Computed values

thermal ALD of NiSi2 on Si-terminated NiSi2(111) from NiCl2, then SiH3N(CH3)2, doses: 10 Pa for 2 s then 100 Pa for 10 s, with 5 s purges / a mean-field microkinetic model on r2SCAN+rVV10//rev-vdW-DF2 (worse than guessing on published processes) (remark: this model missed its lab check; growth from the precursor alone may be false; some by-products' volatility is assumed; saturation is unsure, as dense layers rebuild the surface; no growth of NiSi2, with solid SiC favoured; that may be false, as this functional puts deposition too far uphill; not yet steady) / net Ni growth per cycle (100 °C): 0.041 atoms/nm² / net Si growth per cycle (100 °C): -0.011 atoms/nm²
thermal ALD of NiSi on Ni/Si-terminated NiSi(111) from Ni(iPr-amd)2, then SiCl4, then H2, doses: 10 Pa for 2 s then 100 Pa for 10 s then 100 Pa for 10 s, with 5 s purges, iPr-amd: N,N'-diisopropylacetamidinate / a mean-field microkinetic model on r2SCAN+rVV10//rev-vdW-DF2 (worse than guessing on published processes) (remark: this model missed its lab check; growth from the precursor alone may be false; the precursor already loosens a ligand as it lands; the model has no sink for the precursor's carbon, so any that stays limits growth; self-limited growth, off the film's composition, with solid C favoured; not yet steady) / net Ni growth per cycle (400 °C): 0.37 atoms/nm² / net Si growth per cycle (400 °C): 0.00 atoms/nm²
thermal ALD of Ni2Si on Ni-terminated δ-Ni2Si(100) (axes b < a < c) from Ni(iPr-amd)2, then SiH4, doses: 10 Pa for 2 s then 100 Pa for 10 s, with 5 s purges, iPr-amd: N,N'-diisopropylacetamidinate / a mean-field microkinetic model on rev-vdW-DF2 (worse than guessing on published processes) (remark: this model missed its lab check; growth from the precursor alone may be false; the model has no sink for the precursor's carbon, so any that stays limits growth; saturation is unsure, as dense layers rebuild the surface; unlimited, CVD-like growth from an endless supply of gas, off the film's composition, with solid C favoured; the precursor alone deposits more if its residues can form a compound) / net Ni growth per cycle (400 °C): 680 atoms/nm² / net Si growth per cycle (400 °C): 1400 atoms/nm²